Calculated properties

Q: What does r2SCAN+rVV10 give for La2O2Se (space group P-3m1)?
A: The net magnetic moment is 0.0 μB per atom.

Task: estimate the learned potential, on a structure that it relaxed and DFT didn't result for the (110) surface of NiPdSi2 (space group Pmc21).
Answer: adsorption energy of CO by a learned potential, on a structure that it relaxed and DFT didn't -0.62 eV

Task: estimate the DFT-r2SCAN result for the (001) facet of BiAuO$_{2}$ (space group P2$_{1}$/m).
Answer: ionization potential 4.9 eV

Task: estimate the DFT-HSE06 result for NiGe(BO3)2 (space group R-3).
Answer: calculated band gap 5.7 eV

Q: What does DFT-r2SCAN give for the (010) facet of K$_{3}$Tl$_{3}$Bi$_{2}$ (space group Cmcm) (remark: on (010), next to K and Tl)?
A: The barrier to splitting gaseous H2 in r2SCAN is 0.964 eV and the transition-state energy for splitting H2 in r2SCAN is 0.96 eV.

Q: What does DFT-HSE06 give for HgSb$_{2}$O$_{6}$ (space group P$\bar{3}$1m)?
A: The calculated least direct gap is 2.91 eV.

Q: What does DFT-r2SCAN give for Rh3Sn2 (space group P-3m1)?
A: The density is 10.19 g/cm³, the energy above competing phases is 72 meV/atom, the cohesive energy is 4.92 eV/atom and the states at Fermi level is 0.28 per eV per atom.

Task: estimate the r2SCAN+rVV10 result for In$_{5}$P$_{3}$Te$_{3}$ (space group P222$_{1}$).
Answer: net magnetic moment 0.0 μB per atom

Task: estimate the r2SCAN+rVV10 result for Mg4HgSe5 (space group P3m1).
Answer: bulk modulus 51 GPa

Q: What does DFT-r2SCAN give for rock-salt GaTe?
A: The net magnetic moment is 0.0 μB per atom.

Q: What does HSE06, as a correction to r2SCAN give for the (10$\bar{1}$2) facet of Ca$_{4}$Ta$_{2}$O$_{9}$ (space group P$\bar{3}$c1)?
A: The ionisation energy by HSE06 is 6.69 eV and the electron affinity by HSE06 is 0.39 eV.

Q: What does DFT-r2SCAN give for Co$_{8}$Ni$_{23}$Pd (space group P4/mmm)?
A: The volume is 11 Å³ per atom.

Task: estimate the RPBE result for Zr$_{4}$GaN$_{2}$ (space group P6$_{3}$/mmc) (remark: −2.08 eV on another face).
Answer: adsorption energy of N by RPBE -2.43 eV

Q: What does DFT-r2SCAN give for LaPm$_{2}$Si$_{4}$ (space group Immm)?
A: The bulk modulus is 89 GPa.

Q: What does r2SCAN+rVV10 give for B2 FeCo?
A: The calculated band gap is 0.0 eV.
Experiment gives FeCo (phase not stated) a band gap of 0 eV (metallic, no gap).

Q: What does DFT-HSE06 give for TiSn$_{2}$S$_{4}$ (space group Pbam)?
A: The calculated band gap is 0.7 eV.

Q: What does r2SCAN+rVV10 give for V2B3 (space group Cmcm)?
A: The formation energy is -0.9 eV per atom.
In the lab, it shows a formation enthalpy of -345.18 kJ/mol (298 K).

Task: estimate the DFT-HSE06 result for CuSi$_{15}$N$_{32}$ (space group R$\bar{3}$).
Answer: calculated band gap 0.6 eV

Q: What does RPBE give for the (112) facet of D022 TaGa$_{3}$?
A: The adsorption energy of whole H2 in RPBE is -0.57 eV.

Q: What does DFT-r2SCAN give for Sr$_{3}$Co(CN)$_{3}$ (space group P6$_{3}$/m)?
A: The calculated least direct gap is 1.63 eV.

Q: What does a hydrogen-like model (on r2SCAN+rVV10's band mass) give for Ga-site Ge in Ga$_{4}$SbAs$_{3}$ (space group P$\bar{4}$3m) (remark: a hydrogen-like estimate)?
A: The defect's donor level by HSE06, below the conduction-band bottom is 0.01 eV and the defect's deepest level by HSE06, from the nearer band edge is 0.01 eV.

Q: What does DFT-HSE06 give for PbBiS$_{2}$F (space group P4/nmm)?
A: The calculated least direct gap is 1.47 eV.

Q: What does r2SCAN+rVV10 give for TbH$_{2}$Br (space group R$\bar{3}$m) (remark: 4f moments left out)?
A: The net magnetic moment is 0.0 μB per atom.

Q: What does DFT-r2SCAN give for HoZr$_{2}$Pb (space group Cmcm) (remark: 4f levels left out)?
A: The calculated band gap is 0.0 eV.

Task: estimate the DFT-HSE06 result for orthorhombic PrGaO$_{3}$ (remark: 4f levels left out).
Answer: calculated band gap 5.5 eV

Task: estimate the DFT-r2SCAN result for LiWRu$_{2}$ (space group Fm$\bar{3}$m).
Answer: bulk modulus 239 GPa

Q: What does RPBE give for the (001) surface of TaSiAs (space group P4/nmm) (slab: large)?
A: The adsorption energy of F by RPBE is 0.10 eV.

Q: What does DFT-r2SCAN give for Pd$_{48}$BeP$_{15}$ (space group Cm)?
A: The calculated band gap is 0.0 eV.

Task: estimate the r2SCAN disordered spins result for Zr$_{2}$Fe$_{3}$Ir (space group R$\bar{3}$m) (transition: Curie).
Answer: mean-field Curie temperature from disordered spins 1286 K

Q: What does DFT-r2SCAN give for L10 PdCd?
A: The formation energy is -0.5 eV per atom.

Task: estimate the DFT-r2SCAN result for the (310) surface of Fe4Co5 (space group I4/mmm).
Answer: surface energy 2.9 J/m²

Task: estimate the DFT-HSE06 result for Ca$_{3}$Cu$_{12}$NiSn$_{16}$O$_{48}$ (space group Fmm2).
Answer: calculated band gap 3.1 eV